DFT results

At the r2SCAN on HSE06 geometries level, C on Al's site in alpha-Al2O3 in R-3c (charge 0, spin 1/2, about C3 symmetry, nucleus: Al with 6 O at 1.83 to 1.97 Å, 2.95 Å from the atom with the most spin, mean of 3 alike) (remark: the isotropic part lacks core polarization) shows a ²⁷Al isotropic hyperfine coupling constant of 6.18 MHz and an axial part b of the aluminum-27 hyperfine interaction (A∥ = A_iso + 2b) of 0.96 MHz.

According to r2SCAN on HSE06 geometries, an As atom occupying a N lattice site (As_N) in aluminum nitride (charge +1, spin 1/2, about C3v symmetry, nucleus: Al with 4 N at 1.86 to 1.93 Å, 4.77 Å from the atom with the most spin, mean of 3 alike) (remark: the isotropic part lacks core polarization) has a ²⁷Al isotropic hyperfine coupling constant of 6.09 MHz and an axial part b of the aluminum-27 hyperfine interaction (A∥ = A_iso + 2b) of 1.56 MHz.

According to PBEsol on HSE06 geometries, the Cu-Al pair (Cuᵢ–Al_Si) in alpha-quartz silica in P3₂21, no. 154 (charge -1, spin 1/2, about C2 symmetry, nucleus: Al with 4 O at 1.69 to 1.75 Å, part of the defect, 2.7 Å from the atom with the most spin) (remark: this charge is never the stable one; the isotropic part lacks core polarization) has a ²⁷Al isotropic hyperfine coupling constant of 5.16 MHz and an axial part b of the aluminum-27 hyperfine interaction (A∥ = A_iso + 2b) of 0.25 MHz.

According to hybrid DFT (HSE06), Al on Ti's site in tetragonal SrTiO3 in I4/mcm (charge 0, spin 1/2, about C1 symmetry, nucleus: Al with 6 O at 1.88 to 1.95 Å, part of the defect, 1.92 Å from the atom with the most spin) (remark: this charge is never the stable one; some of the distortion may be the host's own; the isotropic part lacks core polarization) has a ²⁷Al isotropic hyperfine coupling constant of -19.1 MHz and an axial part b of the aluminum-27 hyperfine interaction (A∥ = A_iso + 2b) of 0.85 MHz.